Au₄YLa₃ (space group P4/mmm) was studied in DFT (r2SCAN), where its ρλ product along the least favorable axis equals 17.4 ×10⁻¹⁶ Ω m².
Within DFT (r2SCAN), Sn₄Ag₃MgCa₂ (space group P4̄m2) is found to have a ρλ product along the least favorable axis of 96.3 ×10⁻¹⁶ Ω m².
Within DFT (r2SCAN), CuWTa₂ (space group P4/mmm) is found to have a ρλ product along the least favorable axis of 10.4 ×10⁻¹⁶ Ω m².
BiIn₂Pt₉ (space group P4/mmm) was studied in DFT (r2SCAN), where its ρλ product along the least favorable axis equals 28.4 ×10⁻¹⁶ Ω m².
Al₃CuRh₂ (space group Cmmm) was studied in DFT (r2SCAN), where its ρλ product along the least favorable axis equals 15.7 ×10⁻¹⁶ Ω m².
ZnRu₂La₆ (space group C2/m) was studied in DFT (r2SCAN), where its ρλ product along the least favorable axis equals 23.5 ×10⁻¹⁶ Ω m².
Within DFT (r2SCAN), Al₂Co₃Si₃ (space group P1̄) is found to have a ρλ product along the least favorable axis of 40.1 ×10⁻¹⁶ Ω m² and a spin polarization P of the electric current of 73 %.
MoW₁₄V (space group Cmmm) was studied in DFT (r2SCAN), where its ρλ product along the least favorable axis equals 10.3 ×10⁻¹⁶ Ω m².
Ga₄Ti₅ (space group P6₃/mcm) was studied in DFT (r2SCAN), where its ρλ product along the least favorable axis equals 32.9 ×10⁻¹⁶ Ω m² and its spin polarization P of the electric current equals -3 %.
Within DFT (r2SCAN), In₃Au₂AgY₃ (space group P6̄2m) is found to have a ρλ product along the least favorable axis of 60.7 ×10⁻¹⁶ Ω m².
Cr₃B₄ (space group Immm) was studied in DFT (r2SCAN), where its ρλ product along the least favorable axis equals 23.7 ×10⁻¹⁶ Ω m².
Ir₁₂BaB₆ (space group R3̄m) was studied in DFT (r2SCAN), where its ρλ product along the least favorable axis equals 16.9 ×10⁻¹⁶ Ω m².
Within r²SCAN+rVV10, MoNb₃SeS₇ (space group R3m) is found to have a ρλ product along the least favorable axis of 598 ×10⁻¹⁶ Ω m² and a spin polarization P of the electric current of 18 %.
Within DFT (r2SCAN), Pd₇GeP₂ (space group I4/mmm) is found to have a ρλ product along the least favorable axis of 31.4 ×10⁻¹⁶ Ω m².
Within DFT (r2SCAN), Au₅Ca₂Si₃ (space group Cmc2₁) is found to have a ρλ product along the least favorable axis of 47.0 ×10⁻¹⁶ Ω m².
Y₅Ca₃ (space group P4/mmm) was studied in DFT (r2SCAN), where its ρλ product along the least favorable axis equals 638 ×10⁻¹⁶ Ω m².